First-principles data

With B3LYP, we obtain for In2O2BrI (P4mm) (on the lattice of Bi2O2BrI) a calculated smallest direct gap of 1.411 eV.
With hybrid DFT (HSE06), we obtain for orthorhombic KLaTi₂O₆ (Pmm2) a calculated smallest direct gap of 3.527 eV.
Calculations on In2Ga3As5 (Imm2) (-2.4% biaxial strain in the (001) plane) with HSE06+D3(BJ) yield a calculated smallest direct gap of 0.927 eV. Measurements on Ga0.6In0.4As (alloy, F-43m) find a band gap of 0.9 eV (polycrystal, direct, n-type, extrapolated to 0 K, optical absorption).
Calculations on tetragonal Sc₂InN₃ (I4/mmm) with GW (G₀W₀@PBEsol) yield a calculated smallest direct gap of 1.639 eV.
Calculations on cubic Cs₂SiF₆ (Fm3̄m) (at 2.5 GPa) with DFT (r2SCAN) yield a calculated smallest direct gap of 8.632 eV.
Calculations on tetragonal AlPS₄ (P4̄2c) with LDA (VWN) yield a calculated smallest direct gap of 2.641 eV.
Calculations on RbAgAu6S4 (Cm) (+1% uniaxial strain along [010]) with DFT-LDA yield a calculated smallest direct gap of 0.795 eV.
Calculations on rock salt SrS with DFT (PBE) yield a calculated smallest direct gap of 3.379 eV. Measurements on it find a smallest direct gap of 4.83 eV (NaCl structure, 2 K, at X).